Calculated properties

[transition-state theory on HSE06-D3(BJ)//r²SCAN+rVV10 (no better than guessing on published processes)] wurtzite CoO(0001) with 5.7 bridging OH per nm² (a model of cobalt's native oxide) versus amorphous HfO2 with 6.7 OH per nm², initial uptake of tetrakis(dimethylamido)hafnium after the inhibitor butanethiol (100 Pa; a layer with a one-molecule gap in each cell wherever it stays), precursor at 10 Pa (remark: r2SCAN+rVV10 missed its lab check on sticking probabilities; first steps on ideal surfaces, not a film's selectivity; one patch of a glass that a learned potential made; the limits are for a further step that takes 1 s or no time; this approach missed its lab check on selectivity; uptake on HfO2 is rough; uptake on oxidised Co may be too low): lower-bound log₁₀ uptake-rate ratio, oxidised Co/HfO2, at 350 °C = -35.7, upper limit of lg(R_Co,ox/R_HfO2) at T = 350 °C = -34.3